Computed values

YScAlN3 (space group P1), neutral Sc-on-Y antisite (site 2 of 2), 24-atom cell, from the pure elements
functional: r2SCAN meta-GGA
defect formation energy: -0.77 eV